{"formula": "Li2S3Sn", "sg": "No. 36", "xc": "MACE-MPA-0+D3(BJ) (machine-learned potential)", "polycrystalline shear modulus in the Voigt-Reuss-Hill approximation [GPa]": 15.46, "Hill Young's modulus EH [GPa]": 40.69, "Γ-point frequency of the computational cell's topmost phonon branch [cm⁻¹]": 408.4, "ν_VRH": 0.316, "speed of sound (longitudinal, polycrystalline) [km/s]": 4.395, "polycrystalline transverse sound velocity [km/s]": 2.279}
{"formula": "Au14GeMn", "sg": "No. 38", "case": "neutral Mn-on-Au antisite (site 6 of 7), calculated in a cell of 32 atoms", "xc": "HSE03", "N(E) within ~0.4 eV of EF [states/eV per atom]": 0.299, "spin polarization P close to the Fermi level [%]": -0.42, "net magnetic moment of the simulation cell (spin only) [μ_B]": 13.3, "max. atomic spin moment ms [μ_B]": 4.586}